DFT results

1. cobalt metastannate (CoSnO3) (space group #148), -3% strain along [0001], no Poisson relaxation: rigid-ion Morse (force field) strain energy per atom 7.427 meV atom⁻¹, axial stress under uniaxial loading (tensile positive) -7.037 GPa